- wurtzite GaN (P63mc), Ge on Ga's site next to a vacancy of N, charge +1, spin 1/2, about C3v symmetry, nucleus: Ga with 4 N at 1.94 to 1.97 Å, 3.23 Å from the atom with the most spin, mean of 3 alike: PBEsol on HSE06 geometries ⁶⁹Ga quadrupolar coupling constant CQ 11.0 MHz, net spin within the atom's Voronoi cell 0.009 electrons
- heterobilayer of ZrSSe over PtSe2, stacked AbC AcB, with atomic planes S, Zr, Se from the bottom up in the upper layer, stacking listed bottom to top, anions in uppercase, layers strained to a common in-plane lattice constant: rev-vdW-DF2 (remark: not checked against measurements) theoretical band gap 0.38 eV
- HfO2 (Pca2_1), Ti_{Hf}-Va_{O} complex, charge -2, spin 1, on the O site with 4 Hf at a mean 2.18 Å, about C1 symmetry, nucleus: O with 3 Hf at 2.03 to 2.13 Å, 3.18 Å from the atom with the most spin: HSE06 (remark: the electron may be partly the host's own) ¹⁷O isotropic hyperfine coupling constant -3.86 MHz, A_dip(¹⁷O) (A∥ = A_iso + 2A_dip) -1.03 MHz, ¹⁷O quadrupole coupling constant 1.60 MHz, EFG asymmetry parameter η 0.67, net spin within the atom's Voronoi cell 0.022 electrons, PAW-sphere s spin population of the atom 0.001 electrons
- ZnGaInO4 (P2/m), N_{O}-Si_{Ga} complex, cation-ordered structure, O site coordinated by 2 Ga + 2 Zn (mean distance 2.03 Å), total magnetic moment 1 μB for q = +3 and 0 μB for q = +2: HSE06 (remark: the pair isn't bound at some charges; from an extrapolated curve; such barriers missed their lab check, and real ones can be far lower) Marcus electron-capture barrier, q = +3 0.08 eV, Eb (Marcus), hole capture, q = +2 0.14 eV
- ScAl2 (Fd-3m), unsupported (111) film with a thickness of 0.65 nm, made, 5 atomic layers thick, Al surface and Sc subsurface layers on each side, 1.64 Å apart before relaxation: RPBE on rescaled r2SCAN geometries g(EF), electronic density of states per atom at the Fermi level 0.591 states/(eV atom)
- the aqueous cleavage of the Sn-O bond of Sn(OH)3-OSn(OH)2CH3 (a cluster model of a tin-oxo resist) by F⁻, 3 further explicit waters, etchant at 1 mol/L, an alternative to the lowest path found, a path on which the metal first binds the new group: PBE0-D3(BJ)/SMD//B3LYP-D4 (remark: this method missed its lab check; the metal has fewer neighbors than in many solids, so may react far more easily than its film; the metal may hold too few waters; ωB97M-V's barriers on metals are below measured ones; forms with a further bridge, which can be much lower, were left out) maximum Gibbs energy rise from the reactants or any minimum to a later transition state at 25 °C 49.7 kJ/mol
- polar orthorhombic (Pca21) ZrO2 with La on 6.25% of the cation sites and Ta on 6.25% of the cation sites, ε = +2% (biaxial), (001) film, Zr28La2Ta2O64 SQS supercell, uniform P reversal along the tetragonal-mediated path: LDA (remark: not checked against measurements; the tetragonal structure is distorted) energy of the polarization-reversed state with respect to the starting state, for a fixed dopant arrangement -6.4 meV per formula unit, ferroelectric polarization Ps along c, half of the total reversal 2P_s 47.4 μC/cm²
- bare Rh(111), loss peak (mostly the umbrella of CH3 bonded to two Rh) in the infrared difference spectrum (after less before, reacting groups only, field normal to the surface, 20 cm-1 line width) of the step Me* + H* → CH4 (earlier: CH4 dissociates at a bond to H), 1.0 nm² cell: r2SCAN+rVV10 (remark: not checked against measurements; the product may have lower forms) infrared (IR) absorption intensity lost per simulation cell, as for one line of the same height 3.2 km/mol
- fluorinated wurtzite ZnO(10-10), with 11.9 F per nm², C atom (bonded to 3 H and C; one of 2 alike) of intact adsorbed acetylacetone (enol), coverage 0.75 per nm²: r2SCAN ΔSCF on r2SCAN+rVV10 geometries (remark: not checked against measurements; the surface is metastable, as it has a lower form; at best metastable, as a reacted form is lower; a bond of the surface opens) ΔBE(C 1s) relative to the C bonded to 3 H and C in gaseous acacH, average of 2 such atoms 0.45 eV, initial-state part of the C 1s shift (relative to C bonded to 3 H and C in gaseous Hacac, a mean over 2 such atoms) 1.51 eV, final-state (screening) part of the C 1s shift (relative to C bonded to 3 H and C in gaseous Hacac, a mean over 2 such atoms) -1.06 eV
- Ni2Al3 (P-3m1), free-standing 1.08 nm diameter [2-1-10] nanowire, 27 atoms per repeat, as Al16Ni11: PBEsol on rescaled r2SCAN geometries g(EF), electronic density of states per atom at the Fermi level 0.521 states/(eV atom)
- gas-phase CpH elimination InCp + CH3SH → In(CH3S) + HCp: ωB97X-D3(BJ) length of the new indium–sulfur bond in the first reaction product 2.44 Å, Mayer bond order of the new In-S bond in the first product 0.99, partial atomic charge (Hirshfeld) on In in product 1 0.28 e, length of the new hydrogen–carbon bond in the second reaction product 1.11 Å, H–C Mayer bond order in the second product (new bond) 0.92
- rhombohedral BaTiO3 (R3m), Zr on Ti's site, with the pure elements as reservoirs: r2SCAN with HSE06 band edges (remark: not checked against measurements) ΔHf (EF = E_VBM + Eg/2) -0.83 eV, stable charge state q at midgap EF 0.00 e
- ruthenium thermal ALD on the Ru(0001) surface by alternating Ru(TMM)(CO)3 and HCOOH pulses, doses: 10 Pa for 2 s then 100 Pa for 10 s, with 5 s purges, tmm: trimethylenemethane: a mean-field microkinetic model on rev-vdW-DF2 (worse than guessing on published processes) (remark: this model missed its lab check; the model has no sink for the precursor's carbon, so any that stays limits growth; self-limited growth, with solid C favoured) net Ru loading per cycle at T = 300 °C 1.5 atoms/nm²
- surface reaction HI* + O* → OH* + I* on the Al-terminated NiAl(100) surface: harmonic transition-state theory on r2SCAN+rVV10//rev-vdW-DF2 (remark: the same calculation in rev-vdW-DF2 missed its lab check on barriers; probably too high; no saddle, as the path falls straight to the products) log10 of the reverse rate coefficient in s⁻¹ per surface site at 300 °C, for unit coverages of the reacting species -4.8
- low-cristobalite SiO2(101) carrying 4.9 single (Q³) SiOH groups per 100 Å², reaction O-Al(NMe2)2* + H2O → O-Al(NMe2)(OH)* + HNMe2 (co-reactant's ligand exchange; following O-H* + Al(NMe2)3 → O-Al(NMe2)2* + HNMe2; the grafted Al is bonded to one O and one OH of the surface), 1.63 nm² supercell: r2SCAN+rVV10 TS bond length of the new Al-O bond 1.86 Å, TS bond length of the new H-O bond 1.68 Å, TS bond length of the new H-N bond 1.51 Å, interatomic O-H distance at the TS for the shorter of two bonds that break 1.00 Å, interatomic O-H distance at the TS for the longer of two bonds that break 1.10 Å, TS bond length of the scissile Al-N bond 1.86 Å
- Si(100)-(2×1), with one Br on each dimer atom, one impact of a neutral 5 eV Cl atom, incident along the normal, on a line that passes 0.93 Å from Br 2.1 Å above the top and 0.70 Å from Si at the top, slab at 0 K, depths below the host's highest atom, negative above it: r2SCAN molecular dynamics (remark: one trajectory, not a mean) E_kin of the projectile at 1.3 fs 5.29 eV, E_kin of the projectile at 13 fs 5.36 eV, E_kin of the projectile at 24.7 fs 5.38 eV, E_kin of the projectile at 36.6 fs 4.38 eV, E_kin of the projectile at 47.3 fs 1.66 eV, E_kin of the projectile at 56.3 fs 1.62 eV